Simulation summary

Within PBEsol on HSE06 geometries, a Si vacancy (charge -1; spin moment 1 μB; 4.9 Å into the Si0.5Ge0.5 from the interface; nearest its centre are Si at 1.9 Å, Si at 1.9 Å and Ge at 2.0 Å) in a stack of coherently strained Si0.5Ge0.5 on (001) silicon (remark: atoms' shifts narrowly missed their lab check; one small model of the interface) is found to have a mean initial-state Si 2p core-level shift (CLS) in binding energy due to the defect for 2 atoms at 1.9 Å from its centre of 0.30 eV, a defect-induced initial-state Ge 2p CLS of a single atom at 2.0 Å from the centre of the defect of -0.47 eV, a defect-induced initial-state Ge 2p CLS of a single atom at 2.1 Å from the centre of the defect of -0.48 eV, a defect-induced initial-state Si 2p CLS of a single atom at 3.5 Å from the centre of the defect of 0.14 eV, a defect-induced initial-state Ge 2p CLS of a single atom at 3.5 Å from the centre of the defect of -0.07 eV and a mean initial-state Ge 2p core-level shift (CLS) in binding energy due to the defect for 2 atoms at 3.7 Å from its centre of -0.21 eV. Within PBEsol on HSE06 geometries, an O vacancy (charge 0; 0.1 Å into the amorphous SiO2 from the Si/SiO2 interface at the channel's upper face; nearest its centre are Si at 1.3 Å, Si at 1.3 Å and O at 2.2 Å) in a stack of HfO2/SiO2 on Si(001) (remark: atoms' shifts narrowly missed their lab check; one small model of the interface) is found to have a mean initial-state Si 2p core-level shift (CLS) in binding energy due to the defect for 2 atoms at 1.3 Å from its centre of -0.17 eV, a mean initial-state O 1s core-level shift (CLS) in binding energy due to the defect for 2 atoms at 2.2 Å from its centre of 0.11 eV, a mean initial-state Si 2p core-level shift (CLS) in binding energy due to the defect for 2 atoms at 3.1 Å from its centre of 0.08 eV, a mean initial-state Si 2p core-level shift (CLS) in binding energy due to the defect for 2 atoms at 3.2 Å from its centre of 0.11 eV, a defect-induced initial-state Si 2p CLS of a single atom at 3.5 Å from the centre of the defect of 0.04 eV and a defect-induced initial-state Si 2p CLS of a single atom at 3.6 Å from the centre of the defect of 0.08 eV. Within PBEsol on HSE06 geometries, a Si dangling bond (backed by three N) with Sb in place of the Si (charge +1; spin moment 1 μB; 6.7 Å into the amorphous Si3N4 from the interface; nearest its centre are Sb at 0.0 Å, N at 2.0 Å and N at 2.0 Å) in a stack of SiO2 on Si3N4 (remark: atoms' shifts narrowly missed their lab check; one small model of the interface) is found to have a defect-induced ΔE_B(Si 2p) (initial state, one atom 3.5 Å from the defect center, higher of 2 distinct values there) of 0.62 eV, a defect-induced initial-state N 1s CLS of a single atom at 3.5 Å from the centre of the defect of 0.45 eV and a defect-induced initial-state N 1s CLS of a single atom at 3.6 Å from the centre of the defect of 0.57 eV. A Si vacancy with added 3 H (charge +1; 3.3 Å into the Si from the interface; nearest its centre are H at 1.1 Å, H at 1.2 Å and H at 1.2 Å) in a stack of SiO2 on (001) silicon (model 3) was studied in PBEsol on HSE06 geometries (remark: atoms' shifts narrowly missed their lab check; one small model of the interface), where its mean defect-induced chemical shift of the silicon 2p binding energy (initial state, 2 atoms, lower-valued of 2 environments at 3.9 Å from the defect centre) equals 0.15 eV, its defect-induced ΔE_B(Si 2p) (initial state, one atom 3.9 Å from the defect center, higher of 2 distinct values there) equals 0.22 eV, its defect-induced Si 2p core-level binding energy shift (initial-state approximation, single atom at 4.0 Å from the defect centre, lower-valued of 2 groups there) equals 0.16 eV, its defect-induced ΔE_B(Si 2p) (initial state, one atom 4.0 Å from the defect center, higher of 2 distinct values there) equals 0.46 eV, its defect-induced initial-state O 1s CLS of a single atom at 4.1 Å from the centre of the defect equals 0.20 eV and its mean initial-state Si 2p core-level shift (CLS) in binding energy due to the defect for 3 atoms at 4.1 Å from its centre equals 0.14 eV. A Si dangling bond (backed by three N) (charge +1; 0.6 Å into the amorphous Si3N4 from the interface at the N face (000-1) of GaN; nearest its centre are Si at 0.0 Å, N at 1.7 Å and N at 1.8 Å) in a stack of Si3N4 on polar GaN surfaces was studied in PBEsol on HSE06 geometries (remark: atoms' shifts narrowly missed their lab check; one small model of the interface), where its defect-induced initial-state Si 2p CLS of a single atom at 2.8 Å from the centre of the defect equals 0.30 eV, its mean initial-state Si 2p core-level shift (CLS) in binding energy due to the defect for 2 atoms at 3.0 Å from its centre equals 0.26 eV, its defect-induced initial-state Ga 2p CLS of a single atom at 3.0 Å from the centre of the defect equals 0.31 eV, its defect-induced initial-state Si 2p CLS of a single atom at 3.1 Å from the centre of the defect equals 0.44 eV, its defect-induced initial-state N 1s CLS of a single atom at 3.1 Å from the centre of the defect equals 0.32 eV and its defect-induced initial-state Ga 2p CLS of a single atom at 3.2 Å from the centre of the defect equals 0.77 eV. Within PBEsol on HSE06 geometries, interstitial O (charge -2; 1.4 Å into the amorphous SiO2 from the interface; nearest its centre are O at 0.0 Å, Si at 1.6 Å and Hf at 2.0 Å) in a stack of amorphous HfO2/amorphous SiO2 heterostructure (remark: atoms' shifts narrowly missed their lab check; one small model of the interface; includes a wider rearrangement of the stack; a lower structure may be missing) is found to have a defect-induced initial-state Si 2p CLS of a single atom at 1.6 Å from the centre of the defect of -0.52 eV, a defect-induced initial-state Hf 4f CLS of a single atom at 2.0 Å from the centre of the defect of -0.61 eV, a defect-induced O 1s core-level binding energy shift (initial-state approximation, single atom at 2.6 Å from the defect centre, lower-valued of 2 groups there) of -0.57 eV, a defect-induced ΔE_B(O 1s) (initial state, one atom 2.6 Å from the defect center, higher of 2 distinct values there) of -0.51 eV, a defect-induced initial-state O 1s CLS of a single atom at 2.7 Å from the centre of the defect of -0.04 eV and a defect-induced initial-state O 1s CLS of a single atom at 2.8 Å from the centre of the defect of -0.87 eV. Within PBEsol on HSE06 geometries, an N dangling bond (backed by two Si) with O in place of the N (charge 0; 0.1 Å into the amorphous SiO2 from the interface; nearest its centre are O at 0.0 Å, Si at 1.6 Å and Si at 1.6 Å) in a stack of nitrided SiO2 on Si0.75Ge0.25(110) strained to Si (remark: atoms' shifts narrowly missed their lab check; one small model of the interface) is found to have a mean initial-state Si 2p core-level shift (CLS) in binding energy due to the defect for 2 atoms at 3.1 Å from its centre of 0.04 eV, a defect-induced initial-state O 1s CLS of a single atom at 3.4 Å from the centre of the defect of -0.09 eV, a defect-induced initial-state Si 2p CLS of a single atom at 3.4 Å from the centre of the defect of 0.04 eV, a mean initial-state Si 2p core-level shift (CLS) in binding energy due to the defect for 2 atoms at 3.6 Å from its centre of 0.02 eV, a defect-induced initial-state O 1s CLS of a single atom at 3.6 Å from the centre of the defect of 0.03 eV and a defect-induced initial-state Si 2p CLS of a single atom at 3.8 Å from the centre of the defect of -0.16 eV.